Computed values

PBEsol run on Al3Ga4InSb8 (R3m, no. 160), +1.2% biaxial strain in the (10-10) plane finished: strain energy per atom = 2.486 meV atom⁻¹, direction-averaged in-plane stress σip (positive for tension) = 1.148 GPa